At the PBEsol+D3(BJ) level, As15Te (space group P1) (middle pair) (remark: doubtful: it includes the strain energy of another functional's geometry) shows a pair binding energy (negative = bound) of -0.093 eV.
At the DFT-r2SCAN level, Mg4Ge4SN7 (space group P1) (close pair) (remark: doubtful) shows a pair binding energy (negative = bound) of -1.613 eV.
At the DFT (LDA) level, Te8I (space group P1) (middle pair) (remark: doubtful: it includes the strain energy of another functional's geometry) shows a pair binding energy (negative = bound) of -0.514 eV.
According to DFT (LDA), Si7Sb (space group R3m) (close pair) (remark: doubtful) has a pair binding energy (negative = bound) of 0.276 eV.
According to DFT-PBE, In3Al5GaN9 (space group Cm) (close pair) has a pair binding energy (negative = bound) of 0.011 eV.
According to PET-OMat-S (machine-learned potential), Ga12SbTe8Se3 (space group Cm) (close pair) (remark: doubtful: it includes the strain energy of another functional's geometry) has a pair binding energy (negative = bound) of -0.115 eV.
At the PET-OMat-S (machine-learned potential) level, Ge15P (space group R-3m) (close pair) shows a pair binding energy (negative = bound) of 0.528 eV.
At the vdW-DF-cx level, Si9C8As (space group Cm) (close pair) (remark: doubtful: it includes the strain energy of another functional's geometry) shows a pair binding energy (negative = bound) of -0.878 eV.
According to PET-OMat-S+D3(BJ) (machine-learned potential), Nb8As5P2Se (space group P1) (far pair) has a pair binding energy (negative = bound) of 0.080 eV.
At the AM05 level, Hf2Sn6PS15 (space group Cm) (close pair) (remark: doubtful: it includes the strain energy of another functional's geometry) shows a pair binding energy (negative = bound) of -0.568 eV.
According to rVV10, In6Te7Se (space group R3m) (far pair) has a pair binding energy (negative = bound) of -0.019 eV.
According to SCAN, BiSi15 (space group P1) (far pair) (remark: doubtful: it includes the strain energy of another functional's geometry) has a pair binding energy (negative = bound) of 0.070 eV.
At the DFT-PBEsol level, Ga2B4GeP5 (space group P3m1) (far pair) (remark: doubtful) shows a pair binding energy (negative = bound) of -0.203 eV.
At the DFT (LDA) level, Sn2Re2AsS7 (space group Cm) (far pair) (remark: doubtful: it includes the strain energy of another functional's geometry) shows a pair binding energy (negative = bound) of 0.208 eV.
According to GFN1-xTB (tight binding), Si7P (space group R-3m) (close pair) has a pair binding energy (negative = bound) of -0.236 eV.
At the r²SCAN+D4 level, In2Ga6Te2SbSe5 (space group Pm) (close pair) (remark: doubtful: it includes the strain energy of another functional's geometry) shows a pair binding energy (negative = bound) of -0.022 eV.